DFT results

TaSiC$_{2}$ (P6$_{3}$mc, No. 186); PET-MAD-S 1.6 (machine-learned potential); volume: 12 Å³ per atom
MgSc$_{7}$ (P$\bar{6}$m2, No. 187), (0001)-plane biaxial strain: -1.2%; DFT-LDA; volume: 22 Å³ per atom
Mg$_{3}$SnO$_{4}$ (Pm$\bar{3}$m, No. 221); SevenNet-0 (machine-learned potential); volume: 12 Å³ per atom
ordered W$_{0.5}$Mo$_{0.5}$O$_{3}$ (P4/mmm, No. 123), at p = 4 GPa; MACE-MPA-0 (machine-learned potential); volume: 14 Å³ per atom